- NiPdO3 (R-3): r2SCAN+U shear elastic modulus 84.6 GPa, E-modulus 222 GPa, negative ratio of transverse to axial strain 0.31, crystal density 6.86 g/cc, bulk modulus 199 GPa, A^U 0.24